{"compound": "NaLiLu2O4", "space_group": "P2/c", "method": "HSE06", "net magnetic moment [μB/atom]": 0.0}
{"compound": "Cs6PtI", "space_group": "Fm-3m", "method": "r2SCAN", "net magnetic moment [μB/atom]": 0.0}
{"compound": "NaLuMnSc2F12", "space_group": "P3", "method": "r2SCAN", "remark": "the magnetic order is undecided", "net magnetic moment [μB/atom]": 0.3}
{"compound": "KTaS3", "space_group": "Pna21", "method": "r2SCAN+rVV10", "net magnetic moment [μB/atom]": 0.0}
{"compound": "CrO(SO4)", "space_group": "C2/c", "method": "r2SCAN+U", "net magnetic moment [μB/atom]": 0.3}
{"compound": "MoS2", "space_group": "Cm", "method": "PBE", "net magnetic moment [μB/atom]": 0.0}
{"compound": "V2AlB6", "space_group": "R-3m", "method": "r2SCAN", "net magnetic moment [μB/atom]": 0.0}
{"compound": "KCrTe2", "space_group": "R-3m", "method": "r2SCAN", "remark": "the magnetic order is undecided", "net magnetic moment [μB/atom]": 0.8}
{"compound": "NaLiMgSe2", "space_group": "P3m1", "method": "r2SCANh", "net magnetic moment [μB/atom]": 0.0}
{"compound": "RbCr2F6", "space_group": "Imma", "method": "r2SCAN+U", "net magnetic moment [μB/atom]": 0.0}
{"compound": "KBaFe2O6", "space_group": "P4/mmm", "method": "r2SCAN", "net magnetic moment [μB/atom]": 0.8}
{"compound": "NiNb4S8", "space_group": "P63/mmc", "method": "r2SCAN", "net magnetic moment [μB/atom]": 0.1}
{"compound": "HoPt4Au2Hg", "space_group": "I4/mmm", "method": "vdW-DF3-opt2", "remark": "4f moments left out", "net magnetic moment [μB/atom]": 0.0}
{"compound": "NaMoSi2O6", "space_group": "I41/acd", "method": "r2SCAN", "net magnetic moment [μB/atom]": 0.0}
{"compound": "As5N2S8Br5", "space_group": "P1", "method": "r2SCAN+rVV10", "net magnetic moment [μB/atom]": 0.0}
{"compound": "IrSeBr", "space_group": "Pmmn", "method": "r2SCAN+rVV10", "net magnetic moment [μB/atom]": 0.0}